* a-SiO2 (4.1 OH/nm²), Mo(CO)6 adsorbed on a full inhibitor layer of benzotriazole (bound by benzotriazole + OH* → C6H4N3* + H2O; 2.1 per nm²), 1.45 nm² of surface per supercell: r2SCAN+rVV10 (remark: one patch of a glass that a learned potential made; the slab has a lower form) minimum interatomic distance between O of the adsorbed molecule and H of the inhibitor layer 2.48 Å, z(Mo, precursor) − z(top heavy atom, undisturbed layer) -0.2 Å, net Bader charge of the adsorbed molecule -0.03 e